First-principles data

Zn3W3O8 (space group R3m), start: r²SCAN
functional: G0W0 from r²SCAN
lowest direct QP gap from one-shot GW starting from r2SCAN: 2.10 eV
energy difference between the lowest direct and fundamental quasiparticle gaps (G₀W₀, r²SCAN starting point): 0.15 eV

Nb5Re3 (space group Im-3m)
functional: r2SCAN
mean atomic volume: 16.6 Å³/atom

Hg35CdO35(O3) (space group P1)
functional: HSE06
mean atomic volume: 18.2 Å³/atom

MnFe3Al4 (space group P4/mmm), (104) surface
functional: r2SCAN
electron work function: 4.61 eV

TlInSeS(0001) surface (space group R3m)
functional: r²SCAN+rVV10
remark: may be polar
surface energy: 0.68 J/m^2

BiSc2O2 (space group I4/mmm), neutral vacancy on the O sublattice (V_O)
functional: r2SCAN
total magnetic moment change ΔM upon vacancy formation: 0.00 μ_B

CuInHfS3 (space group Cmcm)
functional: r²SCAN+rVV10
D_calc: 6.14 g/cc
energy above the lowest-energy combination of other phases: 36 meV/atom
E_coh: 4.88 eV/atom

Mo5Ga(20-21) surface (space group P-3m1)
functional: r2SCAN
surface energy: 2.77 J/m^2

Sc2HfGa (space group P-3m1)
functional: r2SCAN
remark: the magnetic order is undecided
largest atomic magnetic moment: 0.44 μ_B
saturation magnetization: 0.12 T
magnitude of the spin polarisation P at the Fermi energy: 61 %
energetic preference for ferromagnetism over the lowest-lying alternative ordering: 0.0 meV per magnetic atom

ZrIr2Zn (space group C2/m)
functional: r2SCAN
mean atomic volume: 15.6 Å³/atom

BiHf7O16 (space group P1)
functional: r2SCAN
G: 104 GPa
tensile modulus: 264 GPa

K4Zn2OS3(0 1 0) surface (space group Cm)
functional: r2SCAN
surface energy: 0.59 J/m^2